First-principles data

* SiO2/4H-SiC structure with polar interfaces, Si atom (bonded to 4 C at 1.79 to 1.90 Å; bonded to the added C; 5.8 Å into the 4H-SiC from the interface at the Si face (0001) of 4H-SiC) at interstitial C (charge 0; spin moment 2 μB; 6.8 Å into the 4H-SiC from the interface at the Si face (0001) of 4H-SiC) in a stack: PBEsol ΔSCF on HSE06 geometries (remark: atoms' shifts narrowly missed their lab check; one small model of the interface; the frozen core made Si's shifts 12% too large in test molecules) initial-state part of the Si 2p shift (relative to the same atom without the defect) -0.17 eV, final-state (screening) part of the Si 2p shift (relative to the same atom without the defect) -0.06 eV